Relaxed structures from a DFT study of these cases:
- W on Ga's site with added F near the interface of amorphous HfO2 on amorphous InGaZnO4
- W on Ga's site near the interface of amorphous HfO2 on amorphous InGaZnO4

They can include metastable forms and reference structures, such as a clean host or a free molecule. Learned potentials proposed many of the starting structures, and made any amorphous part.

A periodic cell (FGa19Hf40In20O160WZn20, charge +1, net moment 1 μB), relaxed in r2SCAN:
261
Lattice="11 0 0 0 11 0 0 0 26.3517" pbc="T T T"
O 7.844 1.038 0.045
O 6.004 8.398 0.134
In 1.755 9.305 0.217
O 4.449 5.63 0.36
O 5.15 0.097 0.452
Ga 0.861 4.378 0.694
O 3.411 8.198 0.74
In 9.483 2.185 0.84
O 10.342 5.568 0.836
Zn 5.208 2.048 1.01
O 0.323 7.905 1.216
Zn 6.912 7.505 1.619
O 7.575 9.796 1.559
O 7.114 5.442 1.713
In 4.799 9.585 1.822
In 9.668 9.619 1.837
O 0.753 10.277 1.85
In 1.862 1.068 1.856
Zn 7.246 0.649 2.038
O 0.781 2.9 1.964
O 1.841 5.441 1.962
Ga 8.955 5.503 2.108
In 3.752 6.472 2.103
O 3.624 2.18 2.195
O 8.757 7.449 2.215
O 6.617 2.474 2.321
O 9.275 0.843 2.588
O 9.186 3.67 2.566
Ga 0.721 6.794 2.627
O 3.168 10.474 2.848
Zn 2.866 3.792 2.9
O 5.274 7.778 2.865
Zn 6.16 4.239 3.033
O 5.778 10.934 3.338
O 4.406 4.892 3.443
O 10.387 5.963 3.645
O 2.036 7.732 3.588
Ga 1.559 9.72 3.579
Zn 4.203 1.033 3.732
In 10.984 3.829 3.726
Zn 8.134 2.508 3.852
O 10.316 9.262 3.901
O 1.19 0.718 4.062
In 9.008 7.58 4.387
O 1.821 4.046 4.55
In 10.171 0.38 4.554
O 7.403 6.021 4.631
Ga 6.822 10.476 4.736
In 5.736 7.408 4.872
O 7.35 8.775 4.907
O 6.768 3.342 4.951
O 8.177 0.713 5.182
O 10.09 2.654 5.155
O 3.723 1.971 5.408
O 2.028 9.543 5.402
Ga 2.629 7.793 5.508
O 3.868 6.413 5.602
In 3.437 4.332 5.736
Ga 6.874 4.865 6.021
In 2.019 0.716 6.053
Zn 5.52 2.265 6.141
O 5.934 0.167 6.207
O 4.527 8.637 6.332
O 9.763 7.456 6.537
O 10.961 10.765 6.46
F 6.311 6.661 6.836
Ga 10.582 3.123 6.864
O 5.283 4.241 6.903
Zn 0.517 8.95 6.907
Ga 7.785 0.857 7.045
O 1.682 7.4 7.097
Ga 4.802 10.172 7.268
O 8.225 4.824 7.371
O 10.762 4.891 7.41
O 0.986 2.029 7.518
Zn 4.387 7.099 7.519
O 3.139 10.87 7.703
O 6.609 2.067 7.782
O 9.254 2.148 7.769
O 2.808 4.398 7.794
W 9.374 6.261 7.805
O 8.562 10.508 8.016
Zn 1.545 5.823 8.287
In 10.481 0.482 8.376
Ga 4.632 4.344 8.746
O 7.967 7.093 8.682
Zn 2.183 2.807 8.848
O 5.756 10.222 8.831
O 0.62 9.65 8.922
In 7.903 3.297 8.994
O 4.619 6.209 9.11
In 7.585 9.147 9.209
Ga 2.432 10.078 9.235
O 10.388 6.504 9.318
Zn 5.63 1.201 9.352
O 4.128 2.61 9.367
O 3.602 8.761 9.84
O 6.283 4.373 9.959
O 2.088 5.723 10.223
O 10.226 0.496 10.45
O 7.275 1.81 10.35
O 2.241 0.329 10.507
In 6.261 6.459 10.486
O 9.149 3.935 10.576
O 1.408 2.846 10.667
Ga 10.945 9.479 10.72
Ga 2.911 7.262 10.803
O 9.112 9.111 10.751
Ga 9.667 5.712 10.865
O 6.38 8.568 10.864
Ga 4.861 9.699 10.989
O 5.107 0.514 11.158
O 1.33 8.234 11.251
In 8.351 0.463 11.437
In 3.506 1.826 11.381
Zn 0.772 1.102 11.5
Ga 1.687 4.435 11.575
O 8.148 6.401 11.601
Zn 6.715 3.194 11.707
O 4.478 6.707 11.839
O 3.487 3.892 11.99
O 10.972 5.191 12.008
In 9.728 3.259 12.536
O 0.12 9.974 12.566
In 8.548 8.371 12.679
O 4.159 9.347 12.687
Ga 4.426 5.164 12.831
O 7.94 2.086 12.922
O 10.841 1.645 13.144
O 6.143 4.444 13.089
Ga 0.991 8.361 13.102
O 7.94 10.42 13.14
O 2.732 1.105 13.237
Zn 5.42 8.179 13.436
O 1.985 6.706 13.47
O 10.358 7.47 13.461
O 1.28 3.931 13.56
Zn 7.671 5.712 13.682
O 7.099 7.53 13.828
O 9.352 4.628 14.033
Zn 10.305 10.864 13.991
Zn 3.303 10.368 14.068
Hf 0.243 5.688 14.16
Hf 1.551 2.166 14.454
Hf 7.439 0.942 14.691
O 4.235 5.515 14.656
O 1.843 8.895 14.735
O 5.691 2.248 15.098
Hf 2.98 7.129 15.267
O 4.68 8.226 15.293
Hf 5.602 4.223 15.417
O 9.032 10.927 15.435
O 0.707 0.35 15.477
O 8.495 2.378 15.732
O 7.288 5.173 15.656
O 2.97 2.689 15.83
O 6.103 10.823 15.765
O 0.184 2.839 15.896
O 1.656 5.634 15.855
O 10.202 6.022 15.934
O 3.353 10.769 15.982
Hf 9.146 4.303 16.213
Hf 4.537 1.26 16.535
Hf 10.08 1.23 16.608
Hf 1.297 9.755 16.705
Hf 5.819 9.023 16.764
O 7.506 8.058 16.918
O 2.383 7.87 17.12
O 10.799 8.279 17.127
O 5.341 4.288 17.345
Hf 1.773 3.388 17.458
Hf 0.587 6.426 17.459
O 10.862 4.333 17.662
O 10.497 10.628 17.821
O 5.058 7.401 17.89
O 8.267 4.645 17.97
O 5.856 1.473 18.051
Hf 9.033 8.77 18.133
Hf 6.726 6.124 18.165
O 9.32 2.001 18.318
O 3.462 2.282 18.258
O 2.284 10.279 18.314
O 5.1 9.919 18.512
O 1.018 1.957 18.568
O 2.099 5.162 18.556
O 7.962 10.416 18.57
Hf 3.526 8.505 19.003
Hf 5.206 3.216 19.155
O 8.098 7.207 19.198
Hf 9.807 3.802 19.317
O 10.572 6.136 19.318
Hf 9.647 0.434 19.646
Hf 2.533 0.851 19.662
O 5.819 5.308 19.705
O 1.647 7.781 19.678
Hf 6.3 0.25 19.751
O 9.972 8.932 19.971
O 6.83 2.514 20.175
O 4.54 1.271 20.367
Hf 1.375 5.776 20.379
O 8.613 4.803 20.544
O 0.498 0.18 20.592
O 2.965 9.929 20.605
O 0.421 4.032 20.702
O 4.252 7.608 20.651
O 9.663 2.221 20.783
O 4.139 3.835 20.771
O 8.094 0.173 20.936
Hf 9.249 6.716 20.908
Hf 0.778 9.133 21.043
O 2.248 2.002 21.366
O 5.964 9.929 21.453
Hf 4.674 5.724 21.575
Hf 7.531 3.547 21.746
O 0.157 7.026 21.752
Hf 0.362 2.255 21.877
O 7.897 7.848 21.863
O 2.543 5.939 21.986
Hf 4.155 9.227 22.245
Hf 4.108 2.328 22.294
O 6.513 5.218 22.277
Hf 7.874 9.792 22.41
O 2.06 8.693 22.614
O 10.067 9.556 22.575
O 3.996 0.222 22.838
O 6.14 2.416 22.867
O 8.97 5.655 22.859
O 5.059 7.404 23.092
O 4.145 4.287 23.173
O 8.678 2.927 23.301
O 0.585 0.82 23.448
O 0.388 3.415 23.513
Hf 1.521 6.957 23.452
Hf 7.284 6.726 23.564
O 8.506 0.109 24.026
O 7.251 8.754 24.145
O 3.246 2.143 24.289
Hf 9.659 4.461 24.39
Hf 10.385 10.421 24.378
O 6.106 0.288 24.548
O 3.924 9.265 24.548
Hf 7.27 2.003 24.583
O 0.105 6.033 24.632
O 2.95 6.323 24.705
Hf 4.107 0.249 24.863
O 5.934 5.85 24.851
O 0.599 8.63 24.919
Hf 1.169 2.078 24.987
Hf 3.964 4.303 25.125
O 8.532 6.364 25.254
Hf 4.594 7.398 25.264
O 5.546 3.037 25.698
O 8.206 3.613 25.665
Hf 7.236 10.02 25.803
O 10.777 0.816 25.926
O 10.731 3.347 25.908
Hf 10.181 7.281 25.932
O 2.235 3.699 25.998
O 9.305 9.258 25.968
O 2.36 0.384 26.105
Zn 6.738 4.787 26.284

A periodic cell (FGa19Hf40In20O160WZn20, charge +2), relaxed in r2SCAN:
261
Lattice="11 0 0 0 11 0 0 0 26.3517" pbc="T T T"
O 7.89 1.137 0.074
O 6.032 8.475 0.078
In 1.705 9.381 0.221
O 4.368 5.748 0.385
O 5.225 0.161 0.482
O 3.418 8.329 0.637
Ga 0.83 4.367 0.676
O 10.351 5.611 0.779
In 9.616 2.111 0.902
Zn 5.23 2.108 0.984
O 0.18 7.998 1.121
O 7.17 5.435 1.467
Zn 6.91 7.443 1.47
O 7.664 9.838 1.513
In 9.704 9.546 1.849
In 4.881 9.605 1.795
In 1.914 1.086 1.907
O 0.774 10.315 1.907
O 0.707 2.855 1.953
O 1.795 5.411 1.953
Zn 7.242 0.642 2.072
Ga 8.957 5.508 2.059
In 3.601 6.639 2.094
O 3.645 2.239 2.185
O 8.698 7.425 2.242
O 6.469 2.446 2.522
Ga 0.673 6.85 2.481
O 9.191 3.707 2.578
O 9.22 0.953 2.722
O 5.318 7.754 2.718
Zn 6.205 4.366 2.791
O 3.297 10.564 2.804
Zn 2.907 3.856 2.852
O 2.036 7.872 3.135
O 4.468 4.94 3.424
O 5.924 10.808 3.451
O 10.444 5.996 3.562
Ga 1.811 9.682 3.568
Zn 4.42 1.092 3.654
In 0.026 3.879 3.749
Zn 8.143 2.46 3.773
O 10.178 9.245 3.933
O 1.255 0.622 4.104
O 7.245 5.615 4.166
In 9.038 7.516 4.375
O 1.913 3.992 4.548
In 10.226 0.33 4.586
In 5.656 6.957 4.612
Ga 6.884 10.193 4.878
O 7.215 8.392 5.024
O 3.61 6.727 5.052
O 10.207 2.641 5.194
O 8.273 0.37 5.343
O 7.091 2.896 5.341
O 3.818 1.901 5.371
O 2.308 9.526 5.402
In 3.58 4.675 5.55
F 9.109 5.636 5.714
Ga 7.236 4.637 5.771
In 2.127 0.682 6.044
Ga 3.035 8.018 6.149
Zn 5.496 2.038 6.175
O 5.608 5.376 6.312
O 5.995 10.971 6.34
O 0.095 10.734 6.498
O 9.868 7.659 6.7
Ga 10.616 3.12 6.913
O 4.771 8.342 6.861
Zn 0.457 8.899 6.949
Ga 7.783 0.91 7.083
O 1.747 7.519 7.358
O 10.748 4.89 7.54
Ga 4.918 10.048 7.498
O 1.022 2.015 7.562
O 2.985 4.57 7.565
O 8.046 4.818 7.598
W 9.26 6.283 7.701
Zn 5.683 6.79 7.656
O 3.233 10.791 7.711
O 9.24 2.17 7.799
O 6.489 2.086 7.852
Zn 1.506 5.742 8.035
O 8.54 10.569 8.135
O 7.637 7.241 8.227
In 10.476 0.457 8.378
O 0.659 9.639 8.958
Zn 2.092 2.292 9.11
In 7.884 3.311 9.115
O 5.791 10.276 9.09
Ga 3.926 4.623 9.189
O 4.815 6.238 9.246
Ga 2.458 10.058 9.238
O 10.013 6.562 9.306
In 7.628 9.131 9.273
Zn 5.634 1.325 9.474
O 3.976 2.803 9.552
O 3.633 8.823 9.936
O 2.373 5.54 10.102
O 2.279 0.537 10.279
O 7.374 1.722 10.339
O 6.416 4.326 10.317
O 10.334 0.44 10.46
O 9.299 3.848 10.672
Ga 2.978 7.249 10.742
O 9.178 9.006 10.734
Ga 10.98 9.393 10.704
In 6.266 6.375 10.795
O 1.318 2.812 10.855
Ga 9.672 5.638 10.904
O 6.444 8.532 10.949
Ga 4.965 9.776 10.988
O 5.086 0.642 11.242
O 1.355 8.088 11.217
In 8.52 0.538 11.473
In 3.501 1.904 11.543
Ga 1.63 4.428 11.64
Zn 0.856 0.925 11.663
O 8.205 6.377 11.676
Zn 6.758 3.215 11.858
O 4.422 6.717 11.932
O 0.116 5.464 11.959
O 3.376 3.932 12.211
O 0.255 9.951 12.523
In 9.805 3.227 12.642
In 8.552 8.342 12.661
O 4.242 9.46 12.692
O 7.894 2.098 12.96
Ga 4.343 5.222 12.994
Ga 1.052 8.302 13.086
O 8.085 10.413 13.105
O 2.528 1.029 13.187
O 10.684 1.482 13.188
O 6.083 4.527 13.22
O 2.019 6.653 13.517
O 10.373 7.545 13.538
Zn 5.428 8.274 13.498
O 0.972 3.828 13.559
Zn 7.664 5.747 13.81
O 7.088 7.558 13.832
O 9.327 4.664 14.024
Zn 10.205 10.682 13.98
Zn 3.277 10.345 14.088
Hf 0.209 5.727 14.199
Hf 1.413 2.08 14.523
Hf 7.38 0.938 14.696
O 1.863 8.879 14.724
O 4.213 5.514 14.814
O 5.614 2.242 15.091
Hf 2.981 7.138 15.335
O 4.664 8.26 15.316
O 0.612 0.304 15.455
Hf 5.631 4.217 15.455
O 8.921 10.859 15.457
O 8.392 2.361 15.731
O 7.301 5.197 15.745
O 6.028 10.813 15.735
O 2.854 2.655 15.812
O 0.049 2.796 15.918
O 1.609 5.636 15.86
O 10.155 6.014 15.959
O 3.259 10.807 15.968
Hf 9.164 4.263 16.257
Hf 4.497 1.253 16.548
Hf 9.969 1.165 16.591
Hf 1.289 9.764 16.721
Hf 5.843 9.018 16.791
O 7.516 8.025 16.908
O 2.369 7.88 17.145
O 10.79 8.278 17.11
O 5.33 4.284 17.369
Hf 1.762 3.394 17.489
Hf 0.565 6.432 17.48
O 10.869 4.338 17.668
O 10.518 10.627 17.808
O 5.071 7.401 17.885
O 5.853 1.481 18.029
O 8.285 4.6 17.998
Hf 9.027 8.758 18.126
O 3.457 2.282 18.236
Hf 6.746 6.105 18.151
O 9.308 1.98 18.298
O 2.272 10.308 18.315
O 5.09 9.939 18.489
O 7.949 10.405 18.521
O 2.101 5.168 18.559
O 1.016 2.023 18.661
Hf 3.536 8.521 19.013
Hf 5.205 3.22 19.166
O 8.114 7.195 19.192
Hf 9.837 3.759 19.329
O 10.579 6.158 19.318
Hf 9.685 0.404 19.643
Hf 6.317 0.274 19.732
Hf 2.552 0.866 19.682
O 5.847 5.3 19.706
O 1.653 7.796 19.673
O 9.972 9.001 19.948
O 6.84 2.523 20.165
O 4.555 1.303 20.355
Hf 1.378 5.787 20.385
O 8.648 4.784 20.541
O 0.538 0.18 20.599
O 4.264 7.617 20.634
O 3.002 9.951 20.589
O 9.732 2.179 20.732
O 0.417 4.059 20.739
O 4.138 3.859 20.776
O 8.105 0.189 20.895
Hf 9.249 6.699 20.915
Hf 0.79 9.143 21.027
O 2.271 2.018 21.381
O 5.978 9.955 21.419
Hf 4.666 5.752 21.573
Hf 7.505 3.59 21.728
O 0.153 7.055 21.736
O 7.903 7.865 21.838
Hf 0.384 2.247 21.878
O 2.547 5.973 21.979
Hf 4.176 9.273 22.244
Hf 4.119 2.369 22.314
O 6.502 5.256 22.274
Hf 7.889 9.806 22.375
O 2.075 8.731 22.585
O 10.065 9.579 22.551
O 4.043 0.273 22.834
O 8.944 5.673 22.846
O 6.163 2.461 22.883
O 5.062 7.452 23.067
O 8.765 2.892 23.155
O 4.14 4.32 23.188
Hf 1.526 7.005 23.437
O 0.616 0.831 23.453
O 0.443 3.418 23.513
Hf 7.244 6.779 23.547
O 8.528 0.167 24.006
O 7.241 8.823 24.095
O 3.26 2.159 24.294
Hf 9.72 4.423 24.274
Hf 10.406 10.427 24.353
Hf 7.373 1.996 24.515
O 3.949 9.326 24.492
O 6.136 0.344 24.565
O 0.087 6.046 24.552
O 2.936 6.376 24.687
O 5.86 5.906 24.828
Hf 4.145 0.29 24.866
O 0.62 8.655 24.87
Hf 1.214 2.071 25.001
Hf 3.962 4.385 25.15
O 8.461 6.471 25.228
Hf 4.561 7.473 25.266
O 8.221 3.661 25.457
O 5.537 3.123 25.724
Hf 10.15 7.298 25.822
Hf 7.288 10.069 25.783
O 10.832 0.775 25.938
O 10.715 3.324 25.891
O 9.308 9.289 25.883
O 2.232 3.723 26
O 2.404 0.429 26.124
Zn 6.795 4.788 26.084

A periodic cell (FGa19Hf40In20O160WZn20, charge +1, net moment 1 μB), relaxed in r2SCAN:
261
Lattice="11 0 0 0 11 0 0 0 26.3517" pbc="T T T"
O 7.841 0.986 0.025
O 6.023 8.343 0.183
In 1.758 9.276 0.237
O 4.452 5.625 0.405
O 5.147 0.02 0.462
Ga 0.899 4.383 0.723
In 9.428 2.197 0.814
O 10.363 5.582 0.841
O 3.409 8.164 0.774
Zn 5.195 1.984 0.992
O 0.277 7.917 1.225
O 7.598 9.768 1.561
O 7.117 5.432 1.788
Zn 6.887 7.54 1.784
In 9.669 9.584 1.835
O 0.727 10.279 1.84
In 1.852 1.036 1.865
In 4.767 9.54 1.88
Zn 7.228 0.607 2.012
O 0.9 2.943 2.035
O 1.847 5.468 1.998
Ga 8.975 5.514 2.108
O 3.639 2.1 2.191
O 6.686 2.465 2.204
In 3.795 6.435 2.216
O 8.75 7.429 2.311
O 9.243 0.888 2.606
O 9.24 3.688 2.553
Ga 0.716 6.809 2.637
Zn 2.827 3.692 2.935
O 3.126 10.418 2.899
Zn 6.106 4.137 2.974
O 5.262 7.777 3.002
O 5.757 10.975 3.325
O 4.379 4.751 3.429
O 1.97 7.769 3.616
Ga 1.48 9.689 3.61
O 10.391 5.969 3.687
Zn 4.138 0.973 3.761
Zn 8.171 2.477 3.773
In 0.007 3.862 3.762
O 10.332 9.293 3.902
O 1.171 0.703 4.07
In 9.04 7.616 4.465
In 10.151 0.403 4.56
O 1.84 3.976 4.636
O 7.351 8.832 4.619
Ga 6.816 10.521 4.714
O 6.777 3.299 4.862
O 10.082 2.646 5.136
O 7.369 6.198 5.077
O 8.162 0.724 5.201
In 5.758 7.558 5.191
O 3.893 6.504 5.316
O 3.696 1.875 5.428
O 1.908 9.523 5.465
Ga 2.704 7.864 5.578
In 3.424 4.539 5.759
Ga 6.954 4.701 6.033
In 1.97 0.715 6.072
Zn 5.447 2.271 6.114
O 5.925 0.121 6.225
O 4.335 8.634 6.479
O 10.91 10.786 6.466
O 9.853 7.586 6.568
O 5.286 4.311 6.828
Ga 10.559 3.119 6.853
Zn 0.497 8.933 6.94
Ga 7.743 0.87 7.049
F 6.744 8.262 7.168
O 10.833 4.86 7.341
O 1.89 7.451 7.301
Ga 4.76 10.202 7.304
O 8.252 4.737 7.363
O 0.974 2.037 7.524
O 6.577 2.124 7.717
W 9.473 6.243 7.73
O 3.074 10.887 7.733
O 9.239 2.143 7.766
O 2.833 4.559 7.86
O 8.48 10.562 8.08
Zn 3.764 7.527 8.153
In 10.408 0.477 8.363
Zn 1.484 5.865 8.583
Zn 2.232 2.865 8.749
Ga 4.666 4.433 8.714
O 4.913 6.268 8.892
O 0.536 9.674 8.934
O 5.642 10.295 8.905
In 7.894 3.332 8.974
O 8.102 6.862 8.952
In 7.506 8.98 8.992
Zn 5.608 1.27 9.343
O 4.14 2.655 9.307
O 10.575 6.38 9.291
Ga 2.327 10.131 9.269
O 3.472 8.741 9.794
O 6.259 4.33 10.003
O 7.277 1.796 10.296
In 6.388 6.437 10.417
O 2.182 0.441 10.488
O 10.204 0.521 10.473
O 2.255 5.994 10.469
O 1.449 3.057 10.552
O 9.086 3.981 10.581
O 6.344 8.551 10.748
O 8.934 9.238 10.666
Ga 10.78 9.6 10.738
Ga 9.663 5.769 10.815
Ga 4.889 9.719 10.796
O 5.096 0.51 11.198
Zn 0.712 1.418 11.264
In 8.226 0.365 11.382
In 3.529 1.844 11.371
Ga 2.89 7.525 11.379
O 1.247 8.568 11.384
Ga 1.774 4.561 11.6
Zn 6.784 3.197 11.688
O 8.201 6.436 11.703
O 4.666 6.677 11.895
O 3.569 3.87 11.977
O 10.962 5.165 11.986
O 3.96 9.144 12.431
In 9.713 3.29 12.498
In 8.559 8.48 12.706
O 10.472 9.776 12.68
Ga 4.552 5.111 12.813
O 8.018 2.052 12.868
O 10.975 1.73 13.046
O 6.244 4.396 13.145
O 7.593 10.443 13.1
O 2.811 1.083 13.248
Ga 0.777 8.425 13.18
O 2.062 6.811 13.294
Zn 5.43 8.126 13.257
O 1.41 3.988 13.529
O 10.316 7.348 13.515
Zn 7.718 5.791 13.691
O 7.121 7.615 13.861
Zn 10.416 0.083 13.979
Zn 3.301 10.291 13.97
O 9.388 4.607 14.052
Hf 0.234 5.654 14.139
Hf 1.646 2.216 14.418
Hf 7.419 0.916 14.641
O 4.259 5.504 14.637
O 1.778 8.927 14.684
O 5.701 2.233 15.087
O 4.67 8.288 15.14
Hf 3.004 7.156 15.171
O 9.052 10.962 15.346
O 0.747 0.377 15.447
Hf 5.625 4.213 15.412
O 8.514 2.394 15.706
O 7.298 5.207 15.673
O 3.024 2.702 15.833
O 1.662 5.709 15.759
O 6.124 10.817 15.781
O 0.249 2.828 15.861
O 10.215 6.003 15.942
O 3.373 10.745 15.909
Hf 9.138 4.304 16.213
Hf 4.56 1.222 16.517
Hf 10.085 1.244 16.574
Hf 5.824 8.981 16.684
Hf 1.309 9.767 16.688
O 7.52 8.047 16.902
O 2.417 7.893 17.046
O 10.823 8.27 17.122
O 5.382 4.261 17.346
Hf 0.615 6.418 17.424
Hf 1.789 3.345 17.464
O 10.883 4.303 17.645
O 5.056 7.362 17.799
O 10.521 10.631 17.77
O 5.87 1.444 18.048
O 8.278 4.624 17.984
Hf 6.735 6.094 18.145
Hf 9.045 8.742 18.121
O 9.341 1.984 18.304
O 3.478 2.25 18.258
O 2.323 10.279 18.284
O 2.114 5.148 18.515
O 5.136 9.873 18.463
O 1.032 1.936 18.584
O 8.001 10.402 18.554
Hf 3.552 8.484 18.963
Hf 5.228 3.186 19.151
O 8.11 7.186 19.188
Hf 9.83 3.78 19.308
O 10.588 6.116 19.297
Hf 9.674 0.409 19.626
O 1.666 7.762 19.633
Hf 6.321 0.215 19.729
Hf 2.561 0.824 19.665
O 5.829 5.294 19.695
O 9.996 8.931 19.951
O 6.852 2.487 20.169
O 4.562 1.234 20.366
Hf 1.39 5.761 20.351
O 8.639 4.772 20.55
O 0.524 0.149 20.583
O 4.271 7.577 20.614
O 2.99 9.894 20.581
O 0.447 4.014 20.693
O 9.687 2.194 20.777
O 4.166 3.801 20.774
O 8.116 0.139 20.918
Hf 9.262 6.684 20.9
Hf 0.799 9.105 21.026
O 2.265 1.977 21.368
O 5.981 9.895 21.435
Hf 4.688 5.699 21.568
Hf 7.548 3.515 21.746
O 0.176 7.006 21.728
Hf 0.381 2.234 21.877
O 7.918 7.815 21.866
O 2.556 5.913 21.968
Hf 4.178 9.187 22.23
Hf 4.12 2.298 22.302
O 6.524 5.181 22.276
Hf 7.892 9.766 22.4
O 2.083 8.662 22.596
O 10.081 9.53 22.575
O 4.002 0.175 22.837
O 6.15 2.38 22.859
O 8.978 5.626 22.865
O 5.072 7.361 23.079
O 4.152 4.257 23.182
O 8.673 2.909 23.323
Hf 1.549 6.928 23.443
O 0.591 0.805 23.451
O 0.382 3.393 23.523
Hf 7.278 6.694 23.562
O 8.502 0.08 24.004
O 7.231 8.723 24.139
O 3.247 2.103 24.29
Hf 9.667 4.441 24.398
Hf 10.383 10.409 24.376
O 6.096 0.263 24.558
Hf 7.255 1.976 24.59
O 0.116 6.018 24.612
O 3.934 9.218 24.559
O 2.967 6.299 24.709
Hf 4.099 0.202 24.863
O 5.933 5.812 24.872
O 0.615 8.619 24.921
Hf 1.174 2.067 24.998
Hf 3.989 4.293 25.139
O 8.539 6.331 25.257
Hf 4.604 7.371 25.318
O 5.554 3.007 25.699
O 8.214 3.585 25.699
Hf 7.218 9.971 25.806
O 10.759 0.824 25.921
Hf 10.192 7.267 25.907
O 9.297 9.229 25.95
O 10.757 3.35 25.951
O 2.254 3.687 26.003
O 2.353 0.355 26.112
Zn 6.758 4.793 26.331
